Computed values

ordered GaTe0.5Se0.5 (space group P-6m2, no. 187), ordering with P-6m2 symmetry, 5% of pairs unlike / SevenNet-l3i5+D3(BJ) (machine-learned potential) / formation energy per atom: -0.41 eV atom⁻¹
VTaO4 (space group Cmmm, no. 65) / PW91 (remark: doubtful: it includes the strain energy of another functional's geometry) / formation energy per atom: -2.69 eV atom⁻¹
nickel disilicide (space group Fm-3m, no. 225) / PBE / formation energy per atom: -0.34 eV atom⁻¹; vs experiment: formation enthalpy = -0.325 eV/atom (298 K)
SnSi4C5 (space group Imm2) / MS2 (remark: doubtful: it includes the strain energy of another functional's geometry) / formation energy per atom: -0.01 eV atom⁻¹
MgHf2Zr (space group Pmm2) / PBEsol / formation energy per atom: 0.08 eV atom⁻¹
Ga2Ni3Sm (space group P-62m, no. 189) / PBE / formation energy per atom: -0.54 eV atom⁻¹
GePb3 (space group P-4m2, no. 115) / PET-MAD-S 1.6 (machine-learned potential) / formation energy per atom: 0.22 eV atom⁻¹
AlMoN (space group P4/nmm, no. 129) / PET-MAD-S 1.6 (machine-learned potential) / formation energy per atom: -0.26 eV atom⁻¹